With HSE06 ΔSCF on r2SCAN+rVV10 geometries, we obtain for a surface Zr atom (bonded to 6 O, and to Cl of the adsorbate; 1.3 Å below the adsorbate-free surface's top heavy atom; one of 3 alike) beside reacted SOCl2 (split into ClOS (on O and Zr) and Cl (on Zr)) on bare (1̄11) surface of monoclinic ZrO₂ (areal coverage of 0.75 per square nanometer) (remark: its lab check passed, but had no case like this; its calibration, in a metal, may not carry over; other products may be lower; less sure for a transition metal in a compound) an EB(Zr 3d5/2) (adsorbate-free surface E_vac = 0, calibrated to one experimental line) of 186.82 eV.
Calculations on a Zr atom (bonded to 4 N, and to O of the surface) of intact adsorbed Zr(NMe2)4 on dehydrated a-SiO₂ surface carrying free OH groups (1.4 per nm²) alongside strained, exposed Si atoms (areal coverage of 0.69 per square nanometer) with HSE06 ΔSCF on r2SCAN+rVV10 geometries (remark: its lab check passed, but had no case like this; one small patch, and a learned potential made the glass; the surface is metastable, as it has a lower form; its calibration, in a metal, may not carry over; less sure for a transition metal in a compound) yield an EB(Zr 3d5/2) (adsorbate-free surface E_vac = 0, calibrated to one experimental line) of 187.22 eV.